Simulation summary

bare Rh(111), ordered monolayer of the alkyne C10H18 (R-C≡CH → RCC* + ½ H2, R = octyl), 4.02 molecules per nm², 1 per cell
functional: BEEF-vdW on rev-vdW-DF2 geometries
remark: this kind of calculation missed its lab check; such changes were mostly too negative
change in work function after coating (Δφ): -1.33 eV

flat-constrained layered hexagonal GaN with 2.08% As substitution on the anion sublattice, stress-free, Ga48N47As cell
functional: r²SCAN
remark: not checked against measurements
energy relative to the wurtzite-type (B4) structure: 495.6 meV per formula unit

wurtzite-type ZnO with cobalt substituted on 16.7% of the cation sites, stress-free, one quasi-random Zn40Co8O48 cell
functional: HSE06 on r²SCAN+rVV10 geometries
remark: this method missed its lab check; a structure has almost no gap, so the k-mesh may be too coarse
calculated energy band gap (counting any defect levels): 1.93 eV

Si(100)-(2×1) passivated with one F per dimer atom (two per dimer), etch step (*Si)GeF3 + F2(g) → *SiF + GeF4(g) (F2 breaking the last Ge-Si back bond; once the site has reacted with 2 F2; Ge in place of the reacting Si atom), 1.18 nm² cell
functional: HSE06-D3(BJ)//r²SCAN+rVV10
remark: not checked against measurements
reactant adsorption energy before reaction (negative means binding): -0.05 eV

low quartz (silicon dioxide), Si-site Be, charge -1, spin 1/2, about C1 symmetry, nucleus: Si with 4 O at 1.61 Å, 4.25 Å from the atom with the most spin
functional: HSE06
remark: the isotropic part lacks core polarization
²⁹Si isotropic hf coupling (A_xx + A_yy + A_zz)/3: -1.98 MHz
²⁹Si dipolar hyperfine coupling T (A∥ = a_iso + 2T): -0.37 MHz

zinc substituting for aluminum near the interface of amorphous Al2O3 on amorphous In3GaZn2O8, 1.2 Å into the amorphous Al2O3 from interface 2, at a site bonded to 4 O
functional: HISS
remark: one site in one model; shallow levels aren't counted
thermodynamically stable charge state with E_F at the valence band maximum of amorphous In3GaZn2O8: 1 e
equilibrium charge state at E_F = E_C in a-In3GaZn2O8: -1 e

metathesis reaction InH2(CH3) + SiH4 → InH3 + SiH3CH3 in the gas phase
functional: CCSD(T)//ωB97X-D3(BJ)
remark: not checked against measurements
enthalpy change of the reaction at 298 K: -14.5 kJ mol⁻¹

HfSiO4 [I41/amd], P on Si's site next to Y on Hf's site, charge +1, spin 1/2, about Cs symmetry, nucleus: Hf with 8 O at 2.05 to 2.27 Å, 2.25 Å from the atom with the most spin
functional: PBEsol on HSE06 geometries
net spin within the atom's Voronoi cell: -0.005 electrons

model 2 of an Cl-containing O vacancy near the interface of SiO2 on Si(001), 0.8 Å into the Si from interface 1
functional: HISS
remark: one site in one model; shallow levels aren't counted; the passivant doesn't stay bonded at the defect
equilibrium charge state at E_F = E_VBM of Si: 1 e
equilibrium defect charge for the Fermi level at E_C of Si: -1 e

IrO2 [P42/mnm], Pd on Ir's site, rich limits set by the pure elements or spontaneous vacancies, ignoring other compounds
functional: RPBE on r²SCAN geometries
remark: not checked against measurements
dissolution energy of Pd from bulk Pd (Ir-rich): 1.30 eV
dissolution energy of Pd from bulk Pd (O-rich): -0.53 eV

pristine RuO2(110), ordered monolayer of the alcohol C4H10O (R-OH → RO* + H*, R = butyl, H* on a surface anion), 3.4 molecules per nm², 2 per cell
functional: optB88-vdW on rev-vdW-DF2 geometries
remark: not checked against measurements; r2SCAN+rVV10's magnetism here may be an artefact; without spin, though the layer may be magnetic
average reaction energy per adsorbate (uncoated surface and gas as reference, negative = favourable): -2.13 eV

clean α-Al2O3(0001) surface, O atom (bonded to C, and to Al of the surface; O-C 1.17 Å, O-surface Al 2.05 Å; one of 2 alike) of intact adsorbed dicobalt hexacarbonyl tert-butylacetylene, coverage 0.73 per nm²
functional: HSE06 ΔSCF on r²SCAN+rVV10 geometries
remark: its lab check passed, but had no case like this; a bond of the surface opens; less sure, as electrons probably drifted into a level that the hole pulls down
O 1s binding energy (referenced to the vacuum level of the adsorbate-free surface, calibrated to one measured line): 539.67 eV
O 1s core-level shift with respect to the substrate line: 4.43 eV